Calculated properties

| Formula | Symmetry | Functional | E(VB) − E(VB−1) [eV] |
|---|---|---|---|
| Na3LiAg4F8 | C2/m, No. 12 | r2SCAN | 0.00 |
| CsBBr3 | Pnnm, No. 58 | r2SCAN+rVV10 | 0.00 |
| LiIn3Cl6 | Fm-3m | r2SCAN+rVV10 | 0.06 |
| BiAlGeO5 | Pbam, No. 55 | r2SCAN | 0.42 |
| Ac6TeO12 | R-3, No. 148 | r2SCAN | 0.00 |
| NaY3SiS7 | P63 | r2SCAN | 0.00 |
| Cd3PI2Cl | Pm, No. 6 | r2SCAN+rVV10 | 0.06 |
| In6PoO12 | R-3, No. 148 | r2SCAN | 0.00 |
| Na2Mg3F8 | C2/m, No. 12 | r2SCAN | 0.03 |
| Cs4InCl5 | I4, No. 79 | r2SCAN+rVV10 | 1.62 |
| Ag2HgSeBr2 | Cmc21, No. 36 | r2SCAN+rVV10 | 0.19 |
| Li2PdO3 | C2/m, No. 12 | r2SCAN | 0.09 |
| InTiPSe5 | C2/m | r2SCAN+rVV10 | 0.19 |
| K2Zn3SiAs4 | C222, No. 21 | r2SCAN | 0.01 |
| LaMoBO6 | P21/c, No. 14 | r2SCAN | 0.00 |
| CsRbCa2Sb2 | P4mm | r2SCAN+rVV10 | 0.00 |
| Lu4(Te4O10)(SO4)4 | P-1, No. 2 | r2SCAN | 0.02 |
| CsRb2SiF7 | P4/mbm, No. 127 | r2SCAN | 0.00 |
| C36H26S4 | P-1 | r2SCAN+rVV10 | 0.30 |
| C13H20O7 | P21, No. 4 | r2SCAN+rVV10 | 0.00 |
| In2HfO5 | Pnma, No. 62 | r2SCAN | 0.00 |
| TbErAc2O6 | P21/c, No. 14 | r2SCAN | 0.00 |
| Ag2Mo3O9(SeO3) | P21/c, No. 14 | r2SCAN | 0.00 |
| HoErNCl3 | C2/m | r2SCAN+rVV10 | 0.51 |
| barium cadmium pyrophosphate | P-1, No. 2 | r2SCAN | 0.01 |
| CaAg2HgBr6 | R3 | r2SCAN+rVV10 | 0.00 |
| Zn5SeS4 | I-4m2, No. 119 | r2SCAN | 0.00 |
| Cs3MgZn2F9 | P-3m1, No. 164 | r2SCAN | 0.00 |
| Ba(ClO3)2·H2O | C2/c, No. 15 | r2SCAN | 0.00 |
| SnB2O3F2 | P31m, No. 157 | r2SCAN | 1.59 |
| BaAuTeF | P4/nmm, No. 129 | r2SCAN+rVV10 | 0.00 |
| Ba4Ge2Te5Se3 | P1, No. 1 | r2SCAN+rVV10 | 0.33 |